Calculated properties

Crystal & Space group & observed & Theory & Result \\
\hline
monoclinic BaNiSn & C2/m, no. 12 & - & PBEsol & volume per atom 25.9 Å^3/atom \\
MgSnO3 & Cmcm & MgSnO3 (phase not stated): optical gap 3.38 eV (film, direct allowed, spray-deposited from 1:1 Mg:Sn solution, annealed at 500 C, Tauc plot) & LDA & calculated band gap 2.15 eV \\